Simulation summary

paraelectric barium aluminum oxide, ε_[1-100] = -1.5%, uniaxial by rigid-ion Morse (force field) (remark: without LO-TO splitting) => highest phonon wavenumber at q = 0 (without LO–TO splitting) 909 cm-1
ZnBiS$_2$Cl (C2/m) by SevenNet-l3i5 (machine-learned potential) => frequency of the lowest Γ-point optical mode (negative values denote imaginary frequencies) -38.60 cm-1
InGa$_2$N$_3$ (P3m1) by SevenNet-l3i5 (machine-learned potential) => volume per atom 13.1 Å^3/atom
α-silver aluminium oxide, shear strain of +4.5% between the [0001] and [11-20] directions by BLYP => mean electronic dielectric constant ε$_∞$ 5.603, orientationally averaged refractive index in the long-wavelength limit 2.367
Cu$_2$ZnGeTeSe$_3$ (P1) by r²SCAN => heat of formation -0.37 eV/atom
Ca$_6$Mg$_2$Cu$_3$Ag (I4mm) by PBEsol => aggregate compressional wave velocity V$_P$ 4.179 km s⁻¹, polycrystalline transverse sound velocity 2.287 km s⁻¹, Debye characteristic temperature from elastic data 260.6 K
ordered BeS$_{0.5}$Se$_{0.5}$ (I-42d) by HSE06 => calculated VBM–CBM gap 3.72 eV
cotunnite hafnium(IV) oxide (Pnma) by HSE06 => calculated VBM–CBM gap 4.98 eV; vs measured: HfO2 (amorphous): band gap = 5.7 eV (electron energy loss spectroscopy)
LaY$_2$Al$_9$ (R-3m) by M06-SX => calculated VBM–CBM gap 0.00 eV
BaCaSe2 (P4/mmm) by r²SCAN => bulk modulus 44 GPa
BaAu$_2$ZnGa (I-4m2) by HSE12s => calculated VBM–CBM gap 0.00 eV
platinum (I4/mmm) by EAM (force field) => E − E$_{fcc}$ 56.70 meV per atom
Ga6AlP5As2 (R3m), on the lattice of In6AlP5As2 by HSE12 => calculated direct band gap 0.897 eV
TlCuS (P4/nmm), with the lattice vectors of TlCuSe by LDA (remark: without LO-TO splitting) => highest phonon wavenumber at q = 0 (without LO–TO splitting) 269 cm-1
CuGa3P2Te2 (P-4m2) by SG4 (remark: without LO-TO splitting) => highest phonon wavenumber at q = 0 (without LO–TO splitting) 341 cm-1
Ca$_2$VO$_3$ (C2/m) by HSEsol => electron effective mass 0.91 m_0